| Formula | Symmetry | System | Theory | Computed E_gap [eV] | expt. |
|---|---|---|---|---|---|
| Hf2GaC | R-3m | +1.5% uniaxial strain along [11-20], other dimensions held | r²SCAN+SOC | 0.0 | - |
| titanium tin tantalum selenide (TiSnTaSe₆) | P3m1 | ε_biax = -1% in the (101̄0) plane | HSE06+D3(BJ) | 0.0 | - |
| Bi2Se3 | P21/m | -3% biaxial strain in the (100) plane | r²SCANh+SOC | 1.0 | unstrained Bi2Se3 (phase not stated): band gap 0.3 eV (approximate value) |
| LiBaSF | P4/nmm | - | CAM-B3LYP | 7.7 | - |